Calculated properties

Ag$_{2}$Cu(NO$_{3}$)$_{4}$ (P$\bar{1}$) by r2SCAN (remark: without LO-TO splitting) -> top zone-centre optical mode 1512 1/cm
UH12C8O6 (P-1) by r²SCAN+rVV10 (remark: without LO-TO splitting) -> top zone-centre optical mode 3095 1/cm
Sr3P2 (Ia-3) by r²SCAN+rVV10 (remark: without LO-TO splitting) -> top zone-centre optical mode 260 1/cm
Sr3LaMn2Ti2O12 (R-3m) by r²SCAN+U (remark: has imaginary modes; without LO-TO splitting) -> top zone-centre optical mode 832 1/cm
Ti$_{3}$O$_{3}$N$_{2}$ (Cm) by r2SCAN (remark: without LO-TO splitting) -> top zone-centre optical mode 828 1/cm
HoAl3C3 (P63/mmc) by r2SCAN (remark: has imaginary modes; without LO-TO splitting) -> top zone-centre optical mode 849 1/cm
Ag$_{2}$CuMnF$_{8}$ (I$\bar{4}$m2) by r²SCAN+U (remark: has imaginary modes; without LO-TO splitting) -> top zone-centre optical mode 589 1/cm
KTl$_{2}$Zn$_{2}$F$_{7}$ (I4/mmm) by r2SCAN (remark: without LO-TO splitting) -> top zone-centre optical mode 441 1/cm
vacancy-ordered double perovskite K$_{2}$TiCl$_{6}$ by r²SCAN+rVV10 (remark: has imaginary modes; without LO-TO splitting) -> top zone-centre optical mode 340 1/cm
Al$_{3}$O$_{3}$(PO$_{4}$) (R3m) by r2SCAN (remark: without LO-TO splitting) -> top zone-centre optical mode 1193 1/cm
KReF$_{8}$ (P4/nmm) by r2SCAN (remark: without LO-TO splitting) -> top zone-centre optical mode 688 1/cm
NiGaS2 (I212121) by r2SCAN (remark: without LO-TO splitting) -> top zone-centre optical mode 370 1/cm
AuF (Pnma) by r²SCAN+rVV10 (remark: without LO-TO splitting) -> top zone-centre optical mode 425 1/cm
BiAl2S4 (P4/nnc) by r2SCAN (remark: without LO-TO splitting) -> top zone-centre optical mode 528 1/cm
BaB$_{2}$Se$_{4}$ (Cc) by r²SCAN+rVV10 (remark: without LO-TO splitting) -> top zone-centre optical mode 787 1/cm
TlTbP$_{2}$Se$_{6}$ (P2$_{1}$) by r²SCAN+rVV10 (remark: without LO-TO splitting) -> top zone-centre optical mode 504 1/cm